Computed values

With HSE, we obtain for GeSi2N2 in Cmc2_1, #36 a theoretical direct band gap of 1.92 eV.